Simulation summary

We ran optB86b-vdW on r²SCAN geometries on a neutral missing Ni atom in orthorhombic nickel silicide (Ni2Si) (Pnma) (element-rich limits at μi = μi(pure element) or where a vacancy formation energy reaches zero, other compounds neglected) (remark: not checked against measurements) and found that its defect formation energy (Ni-rich) is 1.16 eV and its defect formation energy (Si-rich) is 0.36 eV.

We ran r²SCAN+rVV10//rev-vdW-DF2 on Ru(cyclo[CH2CHCHCHCHCH])(C6H6) adsorbed on Al/Ru-terminated RuAl(110) (remark: the same calculation in rev-vdW-DF2 missed its lab check; an adsorbate's ring lies on the surface, and has nearly left its metal; the slab's lower magnetic state isn't used) and found that its formation energy referenced to solid Ru and gas-phase CH4 and H2 is 12.58 eV.

When Ru/Si-terminated CsCl-type RuSi(110) precovered with 14.4 Si per nm², with SiHI adsorbed (surface cell area 0.97 nm²) is calculated with r²SCAN+rVV10//rev-vdW-DF2 (remark: the same calculation in rev-vdW-DF2 missed its lab check on clean surfaces; the surface itself rearranges), the formation energy w.r.t. SiH4(g) + HI(g) + H2(g) is -1.24 eV and the shift in adsorption energy vs. the clean surface (positive if weaker) is 0.63 eV.

When SiH3SiHSiH3 on the Si-terminated tetragonal MoSi2(112) surface at an initial Cl coverage of 8.1 atoms/nm² (surface cell area 1.24 nm²) is calculated with rev-vdW-DF2 (remark: this method missed its lab check on clean surfaces; the surface itself rearranges; the layer rearranges into a higher form than its reference, and a lower one may exist; the layer has a lower arrangement that the search missed; may include a further rebuilding of the surface), the ΔEf [SiH4(g)/H2(g) reference] is -0.32 eV and the shift in adsorption energy vs. the clean surface (positive if weaker) is 0.76 eV.

We ran HSE06 on F at an interstitial site in amorphous In-Zn oxide (In:Zn = 2:1 at. ratio) (mean over 3 sites with 2 In + 1 Zn around the defect's anion, Fermi level at the conduction band minimum, against ½F2) (remark: a learned potential made the glass; not checked against measurements) and found that its E_f (q = -1) is -2.80 eV.

We ran rev-vdW-DF2 on SiH2F on ZrSi2(021) (axes c < a < b), Si termination (remark: this method missed its lab check) and found that its formation energy w.r.t. HF(g) + SiH4(g) + H2(g) is -2.18 eV.

When cyclo[C(CH2CH2)CHCHCHCH](ads) on Ir(100) is calculated with rev-vdW-DF2 (remark: this method missed its lab check), the ΔEf [CH4(g)/H2(g) reference] is 4.04 eV.

We ran rev-vdW-DF2 on Al(EtCp)(CH3) adsorbed on Al-terminated NiAl(100) (remark: this method missed its lab check; an adsorbate's ring lies on the surface, and has nearly left its metal; some starts fell apart, so it may be short-lived) and found that its formation energy referenced to solid Al and gas-phase CH4 and H2 is 5.34 eV.

When RhCl(ads) on P-precovered Rh(211) with an P areal density of 3.7 × 10^14 cm⁻² (surface cell area 1.07 nm²) is calculated with rev-vdW-DF2 (remark: this method missed its lab check on clean surfaces), the formation energy referenced to solid Rh and gas-phase HCl and H2 is -0.80 eV and the shift in adsorption energy vs. the clean surface (positive if weaker) is 0.37 eV.

We ran optB88-vdW//rev-vdW-DF2 on adsorbed CH3CHCH2NCH3 on θ-CuAl2(101) with mixed Al/Cu termination (remark: the same calculation in rev-vdW-DF2 missed its lab check; the surface itself rearranges) and found that its formation energy w.r.t. CH4(g) + NH3(g) + H2(g) is 2.62 eV.

When atomic N on Al-terminated Al3Ti(110) with 10.7 N per nm² preadsorbed (surface cell area 1.4 nm²) is calculated with r²SCAN+rVV10//rev-vdW-DF2 (remark: the same calculation in rev-vdW-DF2 missed its lab check on clean surfaces; the surface itself rearranges), the ΔEf [NH3(g)/H2(g) reference] is -1.54 eV and the shift in adsorption energy vs. the clean surface (positive if weaker) is -1.14 eV.

We ran rev-vdW-DF2 on Hf(NH2)Br4(ads) on HfN(100) with Hf/N termination (remark: this method missed its lab check) and found that its formation energy ΔEf with respect to solid hafnium and gaseous HBr, NH3 and H2 is -11.23 eV.

We ran r2SCAN on Ge_In near the a-HfO2/a-In3GaZn2O8 interface (0.7 Å into the amorphous In3GaZn2O8 from interface 2, at a site bonded to 6 O, Fermi level at the VBM of amorphous In3GaZn2O8, against Ge and tetragonal In) (remark: one site in one model; not checked against measurements) and found that its E_f (q = +1) is -0.81 eV and its E_f (q = -1) is 3.92 eV.

We ran r2SCAN on a silicon vacancy near the interface between SiO2 and Si0.75Ge0.25(001) strained to the Si lattice (interface 1, 3.5 Å into the Si0.75Ge0.25 layer, first shell 1 Ge + 3 Si, EF at the VBM (Si0.75Ge0.25), μ_Si from elemental Si) (remark: one site in one model; a nearby site is lower; a lower state of another sort isn't counted; includes a wider rearrangement of the stack; not checked against measurements) and found that its E_f (q = 0) is 3.77 eV.

When Ti(CH3C(CH3)O) adsorbed on Si/Ti-terminated Ti5Si3(0001) is calculated with optB88-vdW//rev-vdW-DF2 (remark: the same calculation in rev-vdW-DF2 missed its lab check), the formation energy ΔEf with respect to solid titanium and gaseous CH4, H2O and H2 is 0.06 eV.

When Al(N(CH3)2)(MeCp) adsorbed on Al-terminated D023-ZrAl3(110) is calculated with rev-vdW-DF2 (remark: this method missed its lab check), the formation energy ΔEf with respect to solid aluminum and gaseous CH4, NH3 and H2 is 5.70 eV.